Q: What does LAK on r²SCAN geometries give for 4H-SiC (P63mc) with B on 0.781% of the C sites (3.8×10²⁰ cm⁻³) (periodic array of neutral dopants, site beside 4 Si (quasi-cubic), at the undoped r2SCAN lattice, site symmetry 3m, no spin-orbit coupling) (remark: not checked against measurements; another form is close in energy, and other methods may prefer it; its carriers are neither clearly free nor bound)?
A: The shift of the conduction band edge on doping (aligned at the host's cores) is 0.021 eV, the spectral weight kept by the conduction band edge is 99 %, the share of the conduction band edge on B is 0.3 % and the spin splitting of the conduction band edge (minority minus majority) is 0.001 eV.

Q: What does PBEsol + dilute-defect thermodynamics with r²SCAN vibrations give for the point defect Al_Pd in PdAl in P2_13, cubic (remark: not checked against measurements)?
A: The log10 of the equilibrium concentration per lattice site at 400 °C (stoichiometric crystal) is -11.1, the log10 of the equilibrium concentration per lattice site at 400 °C (0.2 at.% excess Al) is -2.7 and the log10 of the equilibrium concentration per lattice site at 400 °C (0.2 at.% excess Pd) is -19.4.

Task: estimate the DFT (r2SCAN) result for a Ga atom (bonded to 4 O; 4.00 Å from the defect) at interstitial H (charge -1; as H on metal; nearest metals Ga at 1.7 Å, In at 2.3 Å, Ga at 2.5 Å, In at 2.8 Å and In at 3.1 Å) in indium gallium oxide (amorphous, 1 In per 5 Ga) (remark: such values missed their lab check; a learned potential made the glass; usually not the lowest form at this charge).
Answer: quadrupole coupling C_Q of ⁷¹Ga 9.9 MHz and field-gradient asymmetry η 0.39

Task: estimate the ωB97M-V/SMD//B3LYP-D4 result for the aqueous cleavage of the Si-N bond of Si(OH)3-NH2 (a cluster model of silicon nitride) by NH2OH (by its O) (3 further explicit waters, etchant at 1 mol/L, associative path) (remark: this method missed its lab check).
Answer: Gibbs energy of the reactant complex relative to the separated reactants (25 °C) 25.7 kJ/mol, Gibbs energy of the first transition state relative to the separated reactants (Si-O forms, 25 °C) 50.3 kJ/mol, Gibbs energy of the first intermediate relative to the separated reactants (adduct, 25 °C) 23.4 kJ/mol, Gibbs energy of the second intermediate relative to the separated reactants (adduct, 25 °C) -2.5 kJ/mol, Gibbs energy of the third transition state relative to the separated reactants (Si-N breaks, 25 °C) 15.5 kJ/mol and Gibbs energy of the product complex relative to the separated reactants (25 °C) -22.4 kJ/mol

Task: estimate the ωB97M-V/SMD//B3LYP-D4 result for the aqueous cleavage of the Si-O bond of Si(OH)-O at a bridgehead of the cage Si(OSiH2O)3SiH (a cluster model of SiO2) by water (3 further explicit waters, in pure water, associative path) (remark: this method missed its lab check).
Answer: electronic energy of the reactant complex relative to the separated reactants -35.4 kJ/mol, electronic energy of the first transition state relative to the separated reactants (Si-O forms) -7.6 kJ/mol, electronic energy of the intermediate relative to the separated reactants (adduct) -12.1 kJ/mol, electronic energy of the second transition state relative to the separated reactants (Si-O breaks and 3 H transfers) 35.7 kJ/mol and electronic energy of the product complex relative to the separated reactants -41.5 kJ/mol

Q: What does CCSD(T)//ωB97X-D3(BJ) give for e + SiF4 → F + SiF3+ + 2e (dissociative ionization, gas phase) (remark: not checked against measurements)?
A: The thermochemical threshold energy at 0 K is 16.17 eV.

Q: What does DFT (r2SCAN) give for F interstitial in amorphous In-Ga-Zn-O (In:Ga:Zn = 1:3:6) (at a site where it rests at charge -1 as a fluoride ion, with F bonded to Ga at 1.95 Å, Zn at 2.02 Å, Fermi level at the conduction band minimum, against ½F2) (remark: a learned potential made the glass; not checked against measurements; one site in one model)?
A: The formation energy (charge -1) is -3.63 eV.

Task: estimate the rev-vdW-DF2 result for an ordered monolayer of the sulfonic acid C10H5F17O3S (R-SO3H → RSO3* + H*, R = 1H,1H,2H,2H-perfluorodecyl, H* on a surface anion) on clean alpha-Al2O3 (0001) (2.56 molecules per nm², 1 per cell) (remark: this kind of calculation missed its lab check; such tilts were far too large).
Answer: tilt of the tails from the surface normal 55 degrees

Task: estimate the HSE06 on r²SCAN geometries result for an O atom (bonded to 2 In and 1 Ga; 3.47 Å from the defect) at an O vacancy holding one H (charge -1; as H on metal; the missing O was bonded to 3 In and 1 Zn; nearest metals Zn at 1.9 Å, In at 2.2 Å, In at 2.2 Å, In at 2.8 Å and Zn at 3.5 Å) in amorphous indium gallium zinc oxide with an atomic ratio of In:Ga:Zn = 2:1:1 (remark: such values missed their lab check; a learned potential made the glass; it may ionize in a larger cell; metals trap two of the electrons, and in HSE06 such forms are almost never as stable as charge +1).
Answer: quadrupole coupling C_Q of ¹⁷O 4.30 MHz

Q: What does HSE06 on r²SCAN geometries give for an O atom (neighbours Ga at 1.86 Å (which has 4 O), In at 2.16 Å (5 O), In at 2.23 Å (6 O), In at 2.33 Å (6 O); 2.77 Å from the defect) at an O vacancy (charge +1; the missing O was bonded to 2 In, 1 Ga and 1 Zn; nearest metals Ga at 1.8 Å, In at 2.3 Å, In at 2.4 Å, Zn at 2.5 Å and Ga at 3.2 Å) in amorphous indium gallium zinc oxide with an atomic ratio of In:Ga:Zn = 2:1:3 (remark: not checked against measurements; a learned potential made the glass; it may ionize in a larger cell; this form is never the stable one in HSE06)?
A: The isotropic ¹⁷O hyperfine coupling is -61.2 MHz, the principal ¹⁷O hyperfine value (smallest in size) is -53.6 MHz, the principal ¹⁷O hyperfine value (middle in size) is -53.8 MHz and the principal ¹⁷O hyperfine value (largest in size) is -76.1 MHz.

Q: What does PBE0-D3(BJ)//ωB97X-D3(BJ) give for the gas-phase dissociative electron attachment e⁻ + GaCl3(OMe2) → GaCl2(OMe2)⁻ (as loosely held pieces) + Cl (remark: not checked against measurements)?
A: The thermochemical threshold energy at 0 K is 1.79 eV.

Task: estimate the DFT (r2SCAN) result for the I1 stacking fault on (0001) in GaN in P63mc (under 3% tensile strain along the plane's normal, counting the work against that constant stress) (remark: not checked against measurements).
Answer: fault energy 21.0 mJ/m²

Q: What does rev-vdW-DF2 give for CH2C adsorbed on Si-terminated C54-TiSi2(111)?
A: The shortest bond from adsorbate C to surface Si is 1.85 Å, the shortest bond from adsorbate C to surface Ti is 2.25 Å, the C-C bond length within the adsorbate is 1.39 Å and the C-H bond length within the adsorbate is 1.09 Å.

Q: What does HSE06 on r²SCAN+rVV10 geometries give for Pca21-phase HfO2 with tin on 3.12% of its cation sites and charge-uncompensated vacancies on 3.12% of its O sites (stress-free, one quasi-random Hf31SnO62 cell, uniform polarization reversal through the tetragonal structure) (remark: not checked against measurements)?
A: The switching barrier is 47.7 meV per formula unit.

Task: estimate the PBEsol with a finer k-mesh on r²SCAN+rVV10 geometries result for a shorted metal-ferroelectric-metal structure of Pca2_1 Hf0.5Zr0.5O2(001) with Mo(110) as top and bottom electrodes (8 cation planes thick, ordered alloy, bcc Mo strained to fit the film, abrupt single-domain model, polarization counted from cubic fluorite, with 1/2 O removed and 1/2 F added for each outermost cation at its top interface, polarized away from the top interface) (remark: not checked against measurements; includes any change in the interface's reconstruction).
Answer: energy change from the stoichiometric interface (relative to O2 and F2 at 0 K, uncorrected) 0.52 eV per O replaced

Q: What does DFT (r2SCAN) give for N on O's site in amorphous In-Ga-Zn oxide (In:Ga:Zn = 1:2:1) (at an O site originally bonded to Ga at 1.82 Å, Ga at 1.90 Å, In at 2.20 Å) (remark: a learned potential made the glass; not checked against measurements, and a related check on crystals missed; a single hole may be bound too weakly; one site in one model)?
A: The transition level below conduction band (+1/0) is 0.90 eV, the transition level below conduction band (0/-1) is 0.77 eV, the transition level above valence band (+1/0) is 0.74 eV and the transition level above valence band (0/-1) is 0.87 eV.

Task: estimate the transition-state theory on ωB97M-V//r²SCAN+rVV10 result for the reaction Ru(EtCp)2 → Ru(EtCp)* + EtCp* (Ru(EtCp)2 = bis(ethylcyclopentadienyl)ruthenium) on a-HfO2 with a surface OH coverage of 6.7 per nm² (1.19 nm² cell, gas at 10 Pa) (remark: r2SCAN+rVV10 missed its lab check on sticking probabilities; crowded by its periodic images; one patch of a glass that a learned potential made; the saddle may be that of another motion; with estimated vibrations).
Answer: log10 of the rate constant of the reaction from the adsorbed state in s⁻¹ (250 °C) -18.7

Q: What does binary-encounter-Bethe (BEB) theory on Hartree-Fock orbitals with an ωB97M-V threshold give for gaseous WO2I (name: iododioxotungsten) (remark: not checked against measurements; Hartree-Fock's electronic state may differ from DFT's)?
A: The peak total electron-impact ionization cross section is 10.8 Å² and the electron energy at the peak of the ionization cross section is 76 eV.

Q: What does hybrid DFT (HSE06) give for Hf0.5Zr0.5O2:In (12.5 cat%) in the monoclinic P21/c phase with compensating V_O on 3.12% of sites (stress-free, one quasi-random Hf14Zr14In4O62 cell) (remark: not checked against measurements)?
A: The theoretical band gap (counting any defect levels) is 5.19 eV.

Task: estimate the rev-vdW-DF2 result for W-site Zr paired with a neighbouring Se vacancy in free-standing ML 2H-WSe2 (remark: not checked against measurements).
Answer: formation energy when neutral (from hcp Zr, bcc W and solid Se) 1.57 eV

Q: What does LC-ωPBE-D3(BJ)/SMD//B3LYP-D4 with no outer waters and a literature proton hydration energy give for aqueous dissociation ([Hg(H2O)6]^2+ = [Hg(OH)(H2O)2]^+ + 3 H2O + H^+) (remark: the same calculation in ωB97M-V/SMD missed its lab check; the method's mean absolute error on like measurements is 4.1 log units)?
A: The pKa at 25 °C is -0.9.

Q: What does LAK ΔSCF on r²SCAN geometries give for a Zn atom (neighbours O at 1.90, 1.90 and 1.96 Å; nearest metal Zn at 2.74 Å; 2.41 Å from the defect) at an O vacancy (charge +2; the missing O was bonded to 1 In, 1 Ga and 1 Zn; nearest metals Zn at 2.4 Å, In at 2.9 Å, Ga at 3.2 Å, Ga at 3.3 Å and Ga at 3.4 Å) in amorphous In-Ga-Zn oxide (In:Ga:Zn = 1:3:2) (remark: not checked against measurements; a learned potential made the glass; without the cell's charged background, about 0.2 eV higher per unit of positive charge)?
A: The core-level Zn 2p binding-energy shift (relative to its element's mean in the defect-free film) is 0.85 eV.

Q: What does PBEsol + transition-state theory with r²SCAN vibrations give for Al3Ta in I4/mmm, tetragonal (0.2 at.% excess Al, D022 structure) (remark: the same calculation in r2SCAN missed its lab check on diffusion in compounds; a lower path may exist)?
A: The Arrhenius activation energy at 300 °C of the net-transport (not tracer) diffusivity of whole formula units (in the basal plane) is 4.19 eV, the log10 of the net-transport (not tracer) diffusivity of whole formula units in cm²/s at 100 °C (in the basal plane) is -57.5, the log10 of the net-transport (not tracer) diffusivity of whole formula units in cm²/s at 300 °C (in the basal plane) is -37.8 and the log10 of the net-transport (not tracer) diffusivity of whole formula units in cm²/s at 400 °C (in the basal plane) is -32.3.

Task: estimate the r²SCAN+rVV10 result for wurtzite Al0.75Sc0.25N doped with 16.7% Ga on the cation sites ((0001) film at -2% biaxial strain, one quasi-random Al28Sc12Ga8N48 cell) (remark: this method missed its lab check).
Answer: electromechanical coupling kt² 6.5 %

Task: estimate the hybrid DFT (HSE06) result for wurtzite AlN co-doped with Mg (4.17% of cation sites) and Ge (4.17% of cation sites) (stress-free, one quasi-random Al44Mg2Ge2N48 cell) (remark: the same calculation in r2SCAN+rVV10 missed its lab check).
Answer: electromechanical coupling kt² 6.9 %

Task: estimate the r²SCAN+rVV10//rev-vdW-DF2 result for CH3C(CH2)CH2/W(110) (remark: the same calculation in rev-vdW-DF2 missed its lab check).
Answer: formation energy (against CH4(g) and H2(g)) 1.46 eV

Q: What does optB88-vdW on rev-vdW-DF2 geometries give for an ordered monolayer of the phosphonic acid C8H19O3P (R-PO(OH)2 → RPO3H* + H*, R = octyl, H* on a surface anion) on bare (101)-oriented anatase TiO2 substrate (3.45 molecules per nm², 2 per cell) (remark: this kind of calculation missed its lab check; such changes were mostly too negative)?
A: The change in work function on coating (the step in the vacuum level, with no band bending) is -1.39 eV.

Q: What does HSE06-D3(BJ)//r²SCAN+rVV10 with a ωB97M-V cluster correction give for the etch step (*Si)2(*SiF)Si• + CCl4(g) → (*Si)2(*SiF)SiCl + CCl3(g) (the dangling bond taking Cl from CCl4) on Si(100)-(2×1), with one F on each dimer atom (1.18 nm² cell) (remark: not checked against measurements)?
A: The adsorption energy before reaction (negative if bound) is -0.44 eV, the reaction energy (from the separated reactants to the separated products) is -1.28 eV, the reaction energy (from the separated reactants to the adsorbed products, before desorption) is -1.52 eV and the desorption energy of the gaseous product is 0.24 eV.

Task: estimate the scalar-relativistic CCSD(T) result for the vanadium–palladium neutral-atom pair in isolation (lowest electronic state found, classical scattering by the repulsive part of the potential, by centre-of-mass energy) (remark: not checked against measurements; less sure, as one determinant describes the pair poorly).
Answer: momentum-transfer cross section (at 100 eV) 3.80 Å², momentum-transfer cross section (at 300 eV) 2.43 Å², momentum-transfer cross section (at 1000 eV) 1.37 Å² and momentum-transfer cross section (at 3000 eV) 0.714 Å²

Q: What does rev-vdW-DF2//r²SCAN+rVV10 give for the reaction OH(surface) + HCl(g) → Cl(surface) + H2O(g) on hydroxylated (010) face of beta-Ga2O3, originally bearing 5.8 terminal and 5.8 bridging OH per square nanometer, of which 5.8 per square nanometer are replaced by chlorine (1.37 nm² cell) (remark: not checked against measurements)?
A: The mean reaction energy (from zero up to this coverage) is -0.34 eV and the mean reaction energy (from 2.9 per nm² up to this coverage) is -0.15 eV.

Q: What does B3LYP-D4/C-PCM with no outer waters give for Al(HSO3)(OH)(H2O)4⁺ (aq) (octahedral, singlet, ligand bound by 1 O, protonated at O; ligand, in any protonation state: sulfite)?
A: The O-H bond length of the most positive H is 0.972 Å, the zero-point energy is 363.2 kJ/mol and the coordination number of Al is 6.

Q: What does r²SCAN + Boltzmann transport with a constant mean free path give for Mg2TiIr5B2 in P4/mbm, tetragonal (r2SCAN structure) (remark: not checked against measurements)?
A: The transverse orbital magnetoresistance Δρ/ρ (averaged over three axes, with field times mean free path at 100 T nm) is 2.7 %, the transverse orbital magnetoresistance Δρ/ρ (averaged over three axes, with field times mean free path at 1000 T nm) is 58 %, the longitudinal orbital magnetoresistance Δρ/ρ (averaged over three axes, with field times mean free path at 100 T nm) is 1.1 % and the longitudinal orbital magnetoresistance Δρ/ρ (averaged over three axes, with field times mean free path at 1000 T nm) is 20 %.